Computed values

Formula	Space group	System	Theory	Remark	Result
monoclinic HfO2	P21/c	Si on Hf's site next to W on Hf's site, net spin 1 μB at charge -1 and 2 μB at charge -2, in a metastable form at charge -1	DD-r2SCAN	may be a broken-symmetry spin state; a lower electronic state was found; the host also self-traps holes; such values missed their lab check	Eem^vert (h⁺ capture, initial q = -2) 3.83 eV
4H-SiC	P63mc	Mg on Si's site next to interstitial H, on the quasi-cubic site of Si, net spin 2 μB at charge +1 and 1 μB at charge 0, in a metastable form at charge +1	DD-r2SCAN	such values missed their lab check	vertical luminescence energy for conduction-band electron capture, initial defect charge +1 2.82 eV; vertical optical transition energy for electron ionization at q = 0 3.42 eV; Eem^vert (h⁺ capture, initial q = 0) 0.08 eV; Franck-Condon photoionization energy for hole release from charge +1 0.68 eV